First-principles data

| Crystal | Symmetry | Case | Theory | Remark | Result |
|---|---|---|---|---|---|
| Ag atom inserted into amorphous Si2N2O | - | charge state -1, EF at midgap, averaged over the lowest-energy site of each cell | DD-PBE0 on r²SCAN geometries | not checked against measurements; a learned potential made the glass; the guest binds to a flaw of the glass in some cells | solution energy with a gas-phase Ag atom as reference 0.08 eV |
| Zn atom inserted into amorphous SrTiO3 | - | charge state +2, EF at midgap, averaged over the lowest-energy site of each cell | DD-PBE0 on r²SCAN geometries | not checked against measurements; a learned potential made the glass | solution energy with a gas-phase Zn atom as reference -2.34 eV |
| Ta | No. 136 | vacancy-trapped carbon, the lowest of the inequivalent Ta sites, C next to 7 Ta, host Ta displaced off the lattice sites, including the vacancy's formation, C taken from diamond | r²SCAN+rVV10 on rescaled r²SCAN geometries | not checked against measurements | energy of solution ΔE_sol (ZPE not included) 2.07 eV |
| MoP | No. 187 | Be_P, rich limits from the elemental reference phases or the onset of spontaneous vacancy formation, neglecting secondary compound phases | r2SCAN meta-GGA | not checked against measurements | heat of solution of bulk beryllium at the Mo-rich limit 0.26 eV; heat of solution of bulk beryllium at the P-rich limit 1.68 eV |
| TaSi2 | No. 180 | Be_Si, rich limits from the elemental reference phases or the onset of spontaneous vacancy formation, neglecting secondary compound phases | r2SCAN meta-GGA | not checked against measurements | heat of solution of bulk beryllium at the Ta-rich limit -0.26 eV; heat of solution of bulk beryllium at the Si-rich limit 0.43 eV |
| In atom inserted into amorphous Ta3N5 | - | charge state +3, EF at midgap, averaged over the lowest-energy site of each cell | r²SCAN+rVV10 on r²SCAN geometries | not checked against measurements; a learned potential made the glass | E_sol (ref. bulk In) -1.68 eV; solution energy with a gas-phase In atom as reference -4.32 eV |
| Ta2C | No. 164 | V_C–Cl complex, Cl adjacent to 6 Ta, relative to the defect-free crystal and gas-phase Cl2, pure C as reservoir for the removed C | r²SCAN+rVV10 on rescaled r²SCAN geometries | not checked against measurements | energy of solution ΔE_sol (ZPE not included) 4.46 eV; E_sol incl. r2SCAN ZPE 4.52 eV |
| Nb4N3 | I4/mmm | interstitial Ir | r2SCAN meta-GGA | not checked against measurements | dissolution energy of Ir, referenced to bulk Ir 4.57 eV |
| Ti2N | No. 136 | V_N–I complex, I coordinated by 8 Ti + 3 N, Ti host atoms displaced from ideal positions, incl. vacancy formation energy, I supplied by HI with H2 given off, removed N referred to pure N | r2SCAN meta-GGA | not checked against measurements | energy of solution ΔE_sol (ZPE not included) 10.22 eV; E_sol (with ZPE) 10.25 eV |
| Mo3Si | No. 223 | Os_i | PBEsol on r²SCAN geometries | not checked against measurements; a lower, disordered structure isn't counted; it pushes an atom of Si off its site | dissolution energy of Os, referenced to bulk Os 7.03 eV |
| W2C | P-31m | Mn on C's site, the lowest of the inequivalent sites | r2SCAN meta-GGA | not checked against measurements | solution energy of Mn relative to bulk Mn and diamond 3.90 eV |
| Si44O66 model of amorphous SiOₓ with x = 1.5 | - | one He atom, at the minimum-energy site of one simulation cell, centre 3.04 Å from the closest atom of the guest-free glass, closest contact He···O = 3.04 Å | PBE0-D3(BJ) on r²SCAN+rVV10 geometries | not checked against measurements; the glass is a bond-switching model | incorporation energy E_inc (free-gas reference, negative means bound) -0.05 eV |
| Co atom inserted into amorphous As2Se3 | - | charge 0 e, most stable site in each amorphous cell, cell-averaged | r²SCAN+rVV10 on r²SCAN geometries | not checked against measurements; a learned potential made the glass; the guest binds to a flaw of the glass in some cells | E_sol (ref. bulk Co) -0.26 eV; solution energy with a gas-phase Co atom as reference -5.15 eV |
| W atom inserted into amorphous TiO2 | - | charge state +4, EF at midgap, averaged over the lowest-energy site of each cell | r2SCAN meta-GGA | not checked against measurements; a learned potential made the glass; charge or spin leaves the guest in some cells | E_sol (ref. bulk W) -3.97 eV; solution energy with a gas-phase W atom as reference -11.90 eV |
| Ti2AlC | P63/mmc | Re on Al's site | r2SCAN meta-GGA | not checked against measurements | Re impurity formation energy, referenced to bulk Re and bulk Al 2.01 eV |
| Mo atom inserted into amorphous MgAl2O4 | - | charge state +4, EF at midgap, averaged over the lowest-energy site of each cell | r2SCAN meta-GGA | not checked against measurements; a learned potential made the glass | E_sol (ref. bulk Mo) 3.67 eV; solution energy with a gas-phase Mo atom as reference -1.95 eV |
| Ti2CN | No. 141 | Au_Ti, alloy with ordered site occupancies | PBEsol on r²SCAN geometries | not checked against measurements | Au impurity formation energy, referenced to bulk Au and bulk Ti 8.14 eV |
| Ni atom inserted into amorphous Si4O5N2 | - | charge state +1, EF at midgap, averaged over the lowest-energy site of each cell | r²SCAN+rVV10 on r²SCAN geometries | not checked against measurements; a learned potential made the glass | E_sol (ref. bulk Ni) 1.81 eV; solution energy with a gas-phase Ni atom as reference -3.04 eV |
| AlOs | No. 221 | I_i, lowest-energy site, I kicks out Al and occupies its site, I coordinated by 8 Os and 7 Al, host Al displaced off-lattice, I referenced to gas-phase I2 | PBEsol on rescaled r²SCAN geometries | not checked against measurements; the lowest interstitial has a host atom off its site, which may take a high barrier to reach; the small cell strains the interstitial, raising its energy | energy of solution ΔE_sol (ZPE not included) 9.66 eV; E_sol incl. r2SCAN ZPE 9.69 eV |
| Al3Nb | No. 139 | Y_Nb, rich limits from the elemental reference phases or the onset of spontaneous vacancy formation, neglecting secondary compound phases | PBEsol on r²SCAN geometries | not checked against measurements | heat of solution of bulk yttrium at the Nb-rich limit 1.12 eV; heat of solution of bulk yttrium at the Al-rich limit -0.58 eV |
| RhSi | Pnma | Mg on Rh's site, rich limits set by the pure elements or spontaneous vacancies, ignoring other compounds | r2SCAN meta-GGA | not checked against measurements | heat of solution of bulk magnesium at the Rh-rich limit 2.07 eV; heat of solution of bulk magnesium at the Si-rich limit 0.38 eV |
| NbC | No. 225 | Mn_i | RPBE on r²SCAN geometries | not checked against measurements; the ideal crystal is unstable in this method | dissolution energy of Mn, referenced to bulk Mn 4.73 eV |
| Mo atom inserted into amorphous Hf2Si2O5N2 | - | charge state +5, EF at midgap, averaged over the lowest-energy site of each cell | r2SCAN meta-GGA | not checked against measurements; a learned potential made the glass | E_sol (ref. bulk Mo) 5.09 eV; solution energy with a gas-phase Mo atom as reference -0.53 eV |
| P atom inserted into amorphous Ta75Si25 | - | largest interstitial voids as initial sites, relaxed, arithmetic mean over sites | RPBE on r²SCAN geometries | not checked against measurements; a learned potential made the glass | E_sol (ref. bulk P) -0.97 eV |
| NbN | No. 187 | Ni_Nb, rich limits from the elemental reference phases or the onset of spontaneous vacancy formation, neglecting secondary compound phases | RPBE on r²SCAN geometries | not checked against measurements | heat of solution of bulk nickel at the Nb-rich limit 3.21 eV; heat of solution of bulk nickel at the N-rich limit 1.30 eV |
| Ta4N5 | No. 87 | Rh_N, most favorable crystallographically distinct site | PBEsol on r²SCAN geometries | not checked against measurements | E_sol(Rh) vs. bulk Rh and N2 3.40 eV |
| RuO2 | P42/mnm | N trapped at a vacancy of O, N next to 3 Ru, including the vacancy's formation, N taken from N2 gas, removed O referred to the pure element | PBEsol on rescaled r²SCAN geometries | not checked against measurements; run without spin, though r2SCAN would give the crystal moments | energy of solution ΔE_sol (ZPE not included) 2.23 eV; E_sol incl. r2SCAN ZPE 2.26 eV |
| TiSi2 | No. 63 | Sb_Ti | RPBE on r²SCAN geometries | not checked against measurements | Sb impurity formation energy, referenced to bulk Sb and bulk Ti 5.94 eV |
| Ni3Si | No. 221 | P_i, P at its most stable position, relative to P2 gas | RPBE on rescaled r²SCAN geometries | not checked against measurements; the small cell strains the interstitial, raising its energy | energy of solution ΔE_sol (ZPE not included) 1.78 eV; E_sol incl. r2SCAN ZPE 1.84 eV |
| an extra Ca atom in hydrogenated amorphous silicon, with 10% H | - | charge +1, Fermi level at mid-gap, mean over cells' lowest sites | r²SCAN+rVV10 on r²SCAN geometries | not checked against measurements; a learned potential made the glass; the glass settled further in some cells; charge or spin leaves the guest in some cells | E_sol (ref. bulk Ca) -1.51 eV; solution energy with a gas-phase Ca atom as reference -3.74 eV |
| ZrSi2 | No. 63 | K_Zr | r2SCAN meta-GGA | not checked against measurements | K impurity formation energy, referenced to bulk K and bulk Zr 5.07 eV |
| WN | No. 221 | Ga_W | RPBE on r²SCAN geometries | not checked against measurements | Ga impurity formation energy, referenced to bulk Ga and bulk W 2.71 eV |